{"compound": "BaK₂Se₄Sn", "space_group": "I4̄2m", "method": "r2SCAN meta-GGA", "total magnetic moment per atom [μB/atom]": 0.0}
{"compound": "VFeP", "space_group": "Pnma", "method": "r2SCAN meta-GGA", "calculated bandgap [eV]": 0.0}
{"compound": "Ba₂BiBrCl₆", "space_group": "Imm2", "method": "r2SCAN+rVV10", "calculated bandgap [eV]": 2.4}
{"compound": "TlTe2", "space_group": "I4/mmm", "method": "r2SCAN meta-GGA", "volume [Å^3/atom]": 37}
{"compound": "CaIn₂N₂", "space_group": "P6₃/mmc", "method": "r2SCAN meta-GGA", "total magnetic moment per atom [μB/atom]": 0.0}
{"compound": "BaPbSe₂", "space_group": "R3̄m", "method": "r2SCAN+rVV10", "E_f [eV/atom]": -1.5}
{"compound": "F₅NiRb₂", "space_group": "P4/mmm", "method": "r2SCAN+U", "min ω_opt(Γ) over both magnetic orders [cm⁻¹]": 73, "spin-phonon shift at the Brillouin zone centre [cm⁻¹]": 37}
{"compound": "B₃BeZr₂", "space_group": "Pmm2", "method": "r2SCAN meta-GGA", "E_f [eV/atom]": -0.9}